- CdZnTe2(110)–Sc3Si5 interface: r2SCAN with HSE06 band edges (remark: this method failed a lab check: a barrier's change between two contacts on one III–V crystal; this method failed a lab check: a barrier's change between two nitrides or other such compounds on Si or Ge) Schottky barrier to the conduction band 0.413 eV, Schottky barrier to the valence band 1.06 eV
- NaOCN (R3m): r2SCAN density 1.94 g/cm3, decomposition energy (negative if stable) 79 meV/atom, atomization energy per atom 5.12 eV/atom; vs measured: density = 1.937 g/cm³ (F5_1 type)
- monolayer InSe on Mg(0001): r2SCAN+rVV10 (remark: the sheet didn't stay whole) energy per unit area to separate the interface into unrelaxed slabs 1.00 J m⁻², interfacial spacing 2.73 Å, work function Φ of the contact 3.85 eV, vacuum-level shift ΔE_vac upon sheet adsorption 0.666 eV
- Fm-3m PtIn2(110) on Immm Rb2PtS2(011): r2SCAN+rVV10 d_min (film–substrate) 3.01 Å, interface dipole 2.09 eV
- monoclinic SrSiO3(10-1)/monoclinic TaON(111) heterojunction: r2SCAN+rVV10 with HSE06 band edges band offset VBM(SrSiO3) − VBM(TaON) -1.70 eV, band offset CBM(SrSiO3) − CBM(TaON) 1.68 eV
- hexagonal Pt2B(0001) on an orthorhombic Rb2Se3(110) substrate: r2SCAN+rVV10 with HSE06 band edges (remark: this method failed a lab check: a barrier's change between two metals on one substrate) Schottky barrier to the conduction band 0.807 eV, Schottky barrier to the valence band 0.737 eV
- Ga2AsSb(110)–Au interface: r2SCAN with HSE06 band edges (remark: this method failed a lab check: a barrier's change between two contacts on one III–V crystal; this method failed a lab check: a barrier's change between two nitrides or other such compounds on Si or Ge) Schottky barrier to the conduction band 0.262 eV, Schottky barrier to the valence band 0.149 eV
- L10 NbIr(101) on an orthorhombic RuB2(001) substrate: r2SCAN+rVV10 interface separation energy 5.23 J m⁻², d_min (film–substrate) 2.66 Å, work function difference (NbIr minus RuB2) 0.725 eV